DFT (r2SCAN) gives an O atom (bonded to 1 In, 1 Ga and 1 Zn; 3.22 Å from the defect) at an O vacancy holding two H (charge 0; as two H on metals; the missing O was bonded to 2 In and 1 Ga; nearest metals Ga at 1.7 Å, In at 2.0 Å, In at 2.4 Å, Ga at 3.3 Å and Zn at 3.8 Å) in amorphous InGaZnO4 of low density (4.75 g/cm³) (remark: such values missed their lab check; a learned potential made the glass) an electric quadrupole coupling constant C_Q of the O-17 nucleus of 4.68 MHz and a η$_Q$ of 0.82.